{"formula": "WMoTe4", "case": "sheet", "xc": "PBE", "WF [eV]": 4.38}
{"formula": "Te4Se5", "sg": "P1", "xc": "PBE", "E_f [eV/atom]": -0.01}
{"formula": "Ir1 Nb1 Ta2", "sg": "Fm-3m, cubic", "xc": "WC", "density of states N(E) averaged over approximately EF ± 0.2 eV [states/eV per atom]": 0.456, "⟨vF⟩ [10⁵ m/s]": 3.521}
{"formula": "P-gold(I) bromide", "case": "atomically thin sheet, 3 ML", "xc": "PBE+D3(BJ)", "cleavage energy Ecl [J m⁻²]": 0.31}
{"formula": "GaAl2As3", "sg": "Imm2", "xc": "GLLB-SC", "computed bandgap [eV]": 2.43}
{"formula": "Al3 Ga1 Sb4", "sg": "R3m, rhombohedral", "xc": "PET-OMat-S (machine-learned potential)", "cell volume per atom [A^3/atom]": 30.2}
{"formula": "Hf4C3N", "sg": "Cmmm", "case": "S substituting for N, 1 in 4", "xc": "PET-OMat-S (machine-learned potential)", "substitution energy [eV]": 1.91}
{"formula": "S4 Sn1 Zr1", "sg": "P2/m, monoclinic", "case": "atomically thin sheet, 1L nanosheet", "xc": "PBE+D3(BJ)", "valence band maximum below the vacuum level [eV]": 6.54}
{"formula": "4H-silicon carbide", "xc": "PBE", "computed bandgap [eV]": 2.21, "experiment": "band gap = 3.23 eV (4H, indirect)"}
{"formula": "body-centered cubic gold", "case": "point defect Mn_Au, 1-in-32 replacement", "xc": "PBEsol", "a-axis lattice constant [Å]": 3.231, "average of the 8 shortest interatomic distances from the doping site [Å]": 2.725, "atomic volume change ΔΩ/Ω0 [%]": -0.997}
{"formula": "Mo3 N6 W1 Zr2", "sg": "Cm, monoclinic", "xc": "r2SCAN", "cell volume per atom [A^3/atom]": 10.8}
{"formula": "A7 antimony(0001)", "case": "7.3 Å thick film", "xc": "WC", "remark": "doubtful: it includes the strain energy of another functional's geometry", "surface formation energy [J m⁻²]": 0.27}
{"formula": "δ-Pd2Al3", "sg": "P-3m1", "case": "(0001) surface, 20.9 Å film", "xc": "PBEsol", "computed bandgap [eV]": 0.00}
{"formula": "Zn2GaAl3O8", "sg": "R-3m", "case": "neutral O vacancy (next to 3 Al and 1 Zn), 28-atom cell", "xc": "HSE06", "computed largest gap near EF [eV]": 3.289, "computed energy gap between occupied and unoccupied states [eV]": 3.289}
{"formula": "As1 Co1 Li1", "sg": "P4/nmm, tetragonal", "xc": "r2SCAN", "a-axis lattice constant [Å]": 3.708, "c-axis length [Å]": 6.110, "D_calc [g/cm³]": 5.566, "average nearest-neighbor distance ⟨dNN⟩ [Å]": 2.445, "closest atom–atom distance [Å]": 2.323}
{"formula": "WMnAs", "sg": "P4/nmm", "case": "(100) surface, 3.8 Å film", "xc": "PBE", "remark": "doubtful", "surface formation energy [J m⁻²]": 1.40}
{"formula": "K", "sg": "Im-3m", "case": "(110) surface, 11.2 Å film", "xc": "PBEsol", "density of states N(E) averaged over approximately EF ± 0.2 eV [states/eV per atom]": 0.888}
{"formula": "BiSc3Se2S4", "case": "sheet", "xc": "PBE", "remark": "doubtful", "electron affinity [eV]": 4.97}
{"formula": "S5 Se1 W3", "case": "atomically thin sheet", "xc": "PBEsol", "remark": "doubtful", "valence band maximum below the vacuum level [eV]": 5.48}
{"formula": "cubic SrZrO3", "sg": "Pm-3m", "case": "N substituting for O, 8.33% N", "xc": "PBE", "net magnetic moment of the simulation cell (spin only) [μB]": 1, "largest single-site spin moment (m_max) [μB]": 0.464}
{"formula": "wurtzite cadmium telluride(10-10)", "sg": "P63mc, hexagonal", "case": "12.1 Å thick film", "xc": "r2SCAN+rVV10", "remark": "doubtful: it includes the strain energy of another functional's geometry", "surface formation energy [J m⁻²]": 0.32}
{"formula": "perovskite NaSbO3", "sg": "Pnma", "case": "(100) surface, 8.2 Å film", "xc": "r2SCAN", "valence band maximum below the vacuum level [eV]": 6.46}
{"formula": "Cd3 S3 Se1 Te1 Zn2", "sg": "P1, triclinic", "xc": "r2SCAN+D4", "remark": "doubtful: it includes the strain energy of another functional's geometry", "excess enthalpy over a mechanical mixture of Cm Cd3Zn2S3Se2 and Cm Cd3Zn2S3Te2 [meV per atom]": 2.703}
{"formula": "SnGeO4", "sg": "Cmmm", "case": "(100) surface, 6.5 Å film", "xc": "PBEsol", "electron affinity [eV]": 7.02}
{"formula": "Al1 As1 N2 O1(010)", "sg": "Cc, monoclinic", "case": "11.6 Å thick film", "xc": "r2SCAN+D3(BJ)-ATM", "remark": "doubtful: it includes the strain energy of another functional's geometry", "surface formation energy [J m⁻²]": 1.74}
{"formula": "AlGaO3", "sg": "R3c", "case": "neutral Al-on-Ga antisite, 40-atom cell, from the pure elements", "xc": "LDA", "ΔEf [eV]": -3.02}
{"formula": "rutile MgF2", "sg": "P42/mnm", "case": "neutral H interstitial, 24-atom cell, F-rich", "xc": "SevenNet-l3i5 (machine-learned potential)", "ΔEf [eV]": 3.68}
{"formula": "Ca1 Cu1 F4", "sg": "I4/mcm, tetragonal", "case": "point defect O_F, 1-in-16 replacement", "xc": "TASK", "net magnetic moment of the simulation cell (spin only) [μB]": 3, "largest single-site spin moment (m_max) [μB]": 0.915}
{"formula": "MgZnSe2", "sg": "P3m1", "case": "neutral Mg vacancy (site 2 of 3), 36-atom cell", "xc": "PBE", "remark": "doubtful: the moment doesn't fit the electron count, so bands are partly filled on this k-mesh", "net magnetic moment of the simulation cell (spin only) [μB]": 0.999, "largest single-site spin moment (m_max) [μB]": 0.144}
{"formula": "epsilon-Cu3Sn", "sg": "Pmmn, orthorhombic", "case": "point defect Ag_Cu (site 1 of 2), with 4.17% silver", "xc": "PBEsol", "density of states N(E) averaged over approximately EF ± 0.4 eV [states/eV per atom]": 0.260}
{"formula": "Ge2 Pd1 Pt1", "sg": "Pmn21, orthorhombic", "xc": "SevenNet-l3i5 (machine-learned potential)", "cell volume per atom [A^3/atom]": 16.8}
{"formula": "Hf5 Zr1", "sg": "P-6m2, hexagonal", "xc": "r2SCAN", "density of states N(E) averaged over approximately EF ± 0.4 eV [states/eV per atom]": 0.778}